With DFT (PBEsol), we obtain for a Nb dopant on a Hf site (NbHf) in Ti2ZrHfN4 [R-3m] (1 in 4) a density of states within about 0.4 eV of the Fermi level of 0.377 states/eV per atom. Calculations on a Zn dopant on an In site (ZnIn) in ordered MgIn0.5Ga0.5 [P4/mmm] (25% Zn) with MS2 yield a density of states within about 0.4 eV of the Fermi level of 0.343 states/eV per atom. Calculations on PuReB2 [Pnma] with DFT (PBEsol) yield a density of states within about 0.4 eV of the Fermi level of 1.416 states/eV per atom and a largest spin moment on one atom of 3.971 μB. Calculations on an ultrathin sheet of BiPd5Se2 with BEEF-vdW yield a density of states within about 0.4 eV of the Fermi level of 0.577 states/eV per atom.